1. Ca₂Al₂O₅ [Ima2]: HSE calculated bandgap energy 5.33 eV